Calculated properties

DFT (r2SCAN) gives LaYIrO5 [C2/m] (remark: the magnetic order is undecided) a largest atomic moment of 0.45 μB, a magnetisation of 0.00 T, a size of the spin polarisation at Fermi level of 0.00 % and a lead of parallel spins over the best other order of -2 meV per magnetic atom. r2SCAN+U+rVV10 gives MnWO3(SeO4) [No. 14] a magnetic moment of 0.00 μB per atom. r2SCAN+rVV10 gives Fe2NiPdAl4 [P4/mmm] a shear modulus of 86 GPa and a Young's modulus of 218 GPa. DFT (r2SCAN) gives intermetallic YMn4Sn [No. 216] a bulk modulus of 65 GPa. DFT (r2SCAN) predicts that niobium vanadium antimonide (NbVSb4) [No. 8] (remark: the magnetic order is undecided) has a magnetic moment of 0.00 μB per atom. DFT (r2SCAN) gives intermetallic Ca3Fe4Sn13 [No. 223] a formation energy of -0.09 eV per atom. DFT (r2SCAN) predicts that vanadium iron boride (V12Fe5B2) [No. 65] has a magnetic moment of 0.08 μB per atom. DFT (r2SCAN) predicts that lutetium scandium oxide (LuSc3O6) [No. 54] has a theoretical band gap of 4.39 eV. DFT (r2SCAN) predicts that strontium technetium oxide (Sr7Tc8O24) [No. 221] has a formation energy of -2.33 eV per atom. DFT (r2SCAN) gives intermetallic Nb3V2Mn7(102) surface [No. 123] a work function of 3.84 eV. PBEsol+DMFT at 600 K with a fixed double counting gives intermetallic CaCoNi2 [No. 166] (double counting: fixed, bands: pbesol, kelvin: 600) a magnetic ions' share of the states at the poorer edge of the gap by DMFT, taken as 0 if there is no gap or a wide band sets it of 0.00 %. DFT (r2SCAN) predicts that Sm2CrN3 [Immm] has a volume of 13.9 Å³ per atom.